Crystal, System, Functional, Remark, Quadrupole coupling C_Q of ¹⁷O [MHz], Field-gradient asymmetry η
a-In-Ga-O (cation ratio In:Ga = 3:1), "O atom (bonded to 2 In and 1 Ga; 3.53 Å from the defect) at interstitial H (charge -1; as H on metal; nearest metals In at 1.8 Å, In at 2.1 Å, In at 3.1 Å, In at 3.5 Å and In at 3.7 Å)", r2SCAN meta-GGA, such values missed their lab check; a learned potential made the glass; usually not the lowest form at this charge, 5.10, 0.76